Calculated properties

trigonal Sr₃ZnSb₂O₉ in P3̄m1, trigonal by r²SCAN + SOC => undoped a-axis Seebeck coefficient at 900 K -596 μV K⁻¹, intrinsic Seebeck coefficient along the c axis at 900 K -763 μV K⁻¹